DFT results

[RPBE] Pt2Ga3 (01-11) surface (space group P-3m1, No. 164): RPBE Ead(CO) = -0.63 eV
[RPBE] Pt5S4 (space group P2_1/c, No. 14): RPBE Ead(CO) = -0.84 eV
[RPBE] GdIrSb (100) surface (space group Pnma, No. 62), slab: large: RPBE Ead(CO) = -1.615 eV
[RPBE] InSb4Te7 (0001) surface (space group P-3m1, No. 164): RPBE Ead(CO) = -0.01 eV
[RPBE] Ti3NbC4 (space group R-3m), (01-18) surface, slab: large: RPBE Ead(CO) = -1.054 eV
[RPBE] Ta5Si3N (0001) surface (space group P6_3/mcm, No. 193): RPBE Ead(CO) = -1.73 eV
[RPBE] LiAu5Zn2 (041) surface (space group Pbam, No. 55): RPBE Ead(CO) = -0.08 eV
[RPBE] KAg5Cd7 (space group Imm2), (011) surface (remark: relaxed again to a volume 10% larger than its try's): RPBE Ead(CO) = -0.12 eV
[RPBE] Y3Pd2Au3 (11-21) surface (space group P-62m, No. 189): RPBE Ead(CO) = -0.71 eV
[RPBE] TmZr2Pd9 (space group P4/mmm), (113) surface: RPBE Ead(CO) = -1.50 eV
[RPBE] BaPdGe2 (110) surface (space group Cmcm, No. 63): RPBE Ead(CO) = -0.55 eV
[RPBE] Pt3Bi4Te2 (0001) surface (space group P31m, No. 157): RPBE Ead(CO) = 0.00 eV, RPBE Ead(COOH) = 0.37 eV, difference in adsorption energies ΔΔE_ads(CO − COOH) at the RPBE level = -0.37 eV
[RPBE] MoPt2Si3 (120) surface (space group Pmc2_1, No. 26), slab: large: RPBE Ead(CO) = -1.472 eV
[RPBE] WMo (110) surface (space group Fd-3m, No. 227), slab: large: RPBE Ead(CO) = -1.65 eV
[RPBE] γ-CuI (space group F-43m), (110) surface (remark: relaxed again to a volume 9% larger than its try's): RPBE Ead(CO) = -0.60 eV
[RPBE] tetragonal WSi2 (110) surface (space group I4/mmm, No. 139): RPBE Ead(CO) = -1.86 eV
[RPBE] Ti3Rh2Cd3 (space group P-62m), (10-10) surface: RPBE Ead(CO) = -1.95 eV
[RPBE] Hf2CoPd (110) surface (space group Fm-3m, No. 225): RPBE Ead(CO) = -1.84 eV
[RPBE] PuIrGe2 (105) surface (space group Immm, No. 71): RPBE Ead(CO) = -1.476 eV
[RPBE] Pd3Te4 (0001) surface (space group R-3m, No. 166): RPBE Ead(CO) = -0.01 eV, RPBE Ead(COOH) = 0.51 eV, difference in adsorption energies ΔΔE_ads(CO − COOH) at the RPBE level = -0.52 eV